the fifth transition state in the aqueous cleavage of the Si-N bond of Si(CH3)(NH2)2-NHSiH3 (a cluster model of SiCN) by H2F3⁻ (3 further explicit waters, etchant at 1 mol/L, associative path; at this point: H transfer) was studied in B3LYP-D4/C-PCM, where its interatomic distance r(Si-N) for the bond to the departing group equals 2.033 angstrom and its absolute value of the imaginary frequency equals 968 cm-1.
the first transition structure in the reaction where the H$_{2}$F$_{3}$⁻ anion cleaves the Si–N bond of Si(NH$_{2}$)(OH)$_{2}$–N(SiH$_{3}$)$_{2}$ (a molecular model of silicon nitride) in water (3 further explicit waters, etchant at 1 mol/L, associative path; at this point: Si-F forms) was studied in B3LYP-D4/C-PCM, where its interatomic distance r(Si-N) for the bond to the departing group equals 1.719 angstrom, its absolute value of the imaginary frequency equals 138 cm-1, its Si-F distance (forming bond) equals 2.227 angstrom and its ∠(forming bond, bond to LG) equals 80 °.
intermediate 1 for Si-N cleavage of Si(NH$_{2}$)$_{2}$(OH)-NHSiH$_{3}$ (Si3N4 cluster model) by HF in aqueous solution (no further explicit waters, etchant at 1 mol/L, associative path; at this point: adduct) was studied in B3LYP-D4/C-PCM, where its interatomic distance r(Si-N) for the bond to the departing group equals 1.741 angstrom, its new-bond length d(Si–F) equals 1.723 angstrom and its angle between the newly formed bond and the leaving-group bond equals 91 °.
the second transition state in the aqueous cleavage of the Si-N bond of Si(NHSiH3)(NH2)2-NHSiH3 (a cluster model of silicon nitride) by H2PO4⁻ (3 further explicit waters, etchant at 1 mol/L, associative path; at this point: H transfer) was studied in B3LYP-D4/C-PCM, where its interatomic distance r(Si-N) for the bond to the departing group equals 1.726 angstrom and its absolute value of the imaginary frequency equals 998 cm-1.
Within B3LYP-D4/C-PCM, TS2 for Si–N cleavage in Si(OH)$_{3}$-N(CH$_{3}$)SiH$_{3}$ (SiCN cluster model) by HF + H$_{3}$O⁺ in water (3 further explicit waters, etchant at 1 mol/L, its parts already together, associative path; at this point: Si-N breaks) is found to have an interatomic distance r(Si-N) for the bond to the departing group of 2.760 angstrom and an absolute value of the imaginary frequency of 65 cm-1.
Within B3LYP-D4/C-PCM, the first intermediate in the aqueous cleavage of the Si-N bond of Si(OSiH3)(NH2)2-NHSiH3 (a cluster model of silicon oxynitride) by OH⁻ with N(CH3)4⁺ (3 further explicit waters, etchant at 1 mol/L, its parts already together, associative path; at this point: adduct) is found to have an interatomic distance r(Si-N) for the bond to the departing group of 1.751 angstrom.
Within B3LYP-D4/C-PCM, the first transition state in the aqueous cleavage of the Si-N bond of Si(NHSiH3)2(OH)-NHSiH3 (a cluster model of silicon nitride) by HO2⁻ (keeping its O-O bond) (3 further explicit waters, etchant at 1 mol/L, associative path; at this point: Si-O forms) is found to have an interatomic distance r(Si-N) for the bond to the departing group of 1.723 angstrom, an absolute value of the imaginary frequency of 111 cm-1, a Si-O distance (forming bond) of 2.363 angstrom and a ∠(forming bond, bond to LG) of 82 °.
Within B3LYP-D4/C-PCM, the third intermediate in the aqueous cleavage of the Si-N bond of Si(CH2SiH3)(OH)2-NHSiH3 (a cluster model of SiCN) by F⁻ with NH4⁺ (3 further explicit waters, etchant at 1 mol/L, its parts already together, associative path; at this point: adduct) is found to have an interatomic distance r(Si-N) for the bond to the departing group of 2.173 angstrom, a new-bond length d(Si–F) of 1.751 angstrom and an angle between the newly formed bond and the leaving-group bond of 174 °.